Simulation summary

- bare Ir(111), surface Ir atom (bonded to H and 9 Ir, and to Si of the adsorbate; 0.2 Å above the adsorbate-free surface's top heavy atom) beside reacted SiH2I2 (split into SiH (on Ir), H (on Ir) and 2 × I (on Ir)), coverage 0.98 per nm²: r²SCAN+rVV10 (remark: other products may be lower) bond length d(Ir-H) 1.60 Å, minimum Ir–Ir bond length 2.69 Å, d_max(Ir–Ir) 2.85 Å, length of the Ir-Si bond to the adsorbed species 2.36 Å